We ran GGA-PBEsol on ilmenite-type zinc metatitanate and found that its calculated E_gap is 3.07 eV. As measured, ZnTiO3 (R-3) has a band gap of 3.1 eV.
When the (11-20) surface of RhPd (P3m1) (5.4 Å film) is calculated with HSE06, the DOS within ~0.2 eV of E_F is 0.926 states/eV per atom.